Calculated properties

Within r2SCAN meta-GGA, an O atom (bonded to 2 In, 1 Ga and 1 Zn; to 2 In and 1 Ga without the defect; 2.56 Å from the defect) at interstitial H (charge -1; as H on metal; nearest metals Ga at 1.6 Å, Ga at 2.1 Å, Zn at 3.3 Å, In at 3.3 Å and Ga at 3.3 Å) in InGaZnO₄ in the amorphous state (remark: not checked against measurements; a learned potential made the glass; usually not the lowest form at this charge; without the cell's charged background, about 0.2 eV higher per unit of positive charge; with the core hole its sign may differ) is found to have a ΔE_B(O 1s, initial state) with respect to the pristine-film O average of -0.06 eV and an initial-state contribution to the O 1s binding energy shift, referenced to the same atom with no defect present of -0.28 eV.